{"compound": "non-crystalline HfO2 carrying 6.7 OH per nm² of surface", "system": "Hf atom (in Cl2Hf; bonded to 2 Cl, and to 4 O of the surface) of the adsorbed product of the step O-H* + O-HfCl3* → (O)2HfCl2* + HCl (earlier: HfCl4 binds at O-H and loses Cl as HCl), 0.84 nm⁻² coverage", "method": "r2SCAN on r2SCAN+rVV10 geometries", "remark": "one small patch, and a learned potential made the glass; the product may have lower forms", "Bader atomic charge q(Hf) in the electronic ground state [e]": 2.53, "final-state Bader charge of Hf, including the core-hole charge [e]": 2.63, "gain in QTAIM electron population of the adsorbate due to the core hole (exaggerates the charge transfer)": 0.61}